Calculated properties

## a-InGaZnO₄ (low density, 4.75 g/cc), O atom (bonded to 2 In and 1 Zn; 2.95 Å from the defect) at interstitial H (charge +1; as a hydroxyl; nearest metals Ga at 2.4 Å, Zn at 2.6 Å, Ga at 3.2 Å, In at 3.2 Å and Ga at 3.4 Å)
LAK on r2SCAN geometries results
remark: such values missed their lab check; a learned potential made the glass; includes a lasting rearrangement of the glass
¹⁷O QCC (C_Q): 3.99 MHz